MS-PBEl predicts that Sr<sub>2</sub>AgGa<sub>3</sub> in P-6m2 has an energy of formation of -0.42 eV/atom.
rVV10 predicts that Ti<sub>2</sub>Sn<sub>2</sub>PtS<sub>10</sub> in P-3m1 has an energy of formation of -0.84 eV/atom.
RPA@r2SCAN gives AlInSSe<sub>2</sub> in Cc an energy of formation of -0.93 eV/atom.
MACE-MPA-0+D3(BJ) (machine-learned potential) predicts that CsLiZnS<sub>2</sub> in I-4m2 has an energy of formation of -1.25 eV/atom.
HSE06 hybrid DFT predicts that AlTaO<sub>4</sub> in Cmmm has an energy of formation of -2.99 eV/atom.
r2SCAN+rVV10 gives Mo<sub>3</sub>Zn in Pm-3n an energy of formation of 0.03 eV/atom.
SevenNet-0 (machine-learned potential) gives In<sub>2</sub>CuO<sub>4</sub> in P4/ncc (remark: not the ground state) an energy of formation of -1.25 eV/atom.
MACE-MPA-0 (machine-learned potential) predicts that CsRb<sub>5</sub>Au<sub>4</sub>I<sub>2</sub> in C2 has an energy of formation of -0.73 eV/atom.
r2SCAN meta-GGA predicts that CsRb<sub>3</sub>H<sub>4</sub>Se<sub>4</sub> in P1 has an energy of formation of -0.83 eV/atom.
PET-OMAD-S (machine-learned potential) predicts that NaLiGa<sub>2</sub>S<sub>4</sub> in I-4 has an energy of formation of -0.99 eV/atom.
GGA-PBEsol gives Sn<sub>2</sub>CSi in C2 an energy of formation of 0.45 eV/atom.
PET-OMat-S (machine-learned potential) predicts that Y<sub>2</sub>Fe<sub>4</sub>Si<sub>3</sub>Ge in Amm2 has an energy of formation of -0.63 eV/atom.
r2SCAN meta-GGA predicts that LaCuO<sub>2</sub> in Pmma has an energy of formation of -2.20 eV/atom.
OFR2 predicts that Ba<sub>2</sub>ScTiO<sub>6</sub> in Fm-3m has an energy of formation of -3.14 eV/atom.
RPA@r2SCAN gives PdAuSn in F-43m an energy of formation of -0.11 eV/atom.
GGA-PBEsol predicts that In3As2Sb in P63mc has an energy of formation of -0.12 eV/atom.